| formula | space group | functional | result |
|---|---|---|---|
| delta1-MoN | - | RPBE | electronic density of states near the Fermi level (within about 0.2 eV) 0.572 states/eV per atom; avg. Fermi velocity v_F 6.022 10⁵ m/s |
| Y₂GaAl₃N₆ | P3m1 | LDA | mass per unit volume 5.568 g/cm3; average nearest-neighbor distance ⟨d_NN⟩ 2.135 Å; unit-cell edge length a 3.084 Å; lattice parameter c 14.93 Å; average Y-site bond length (6 nearest neighbors) 2.302 Å |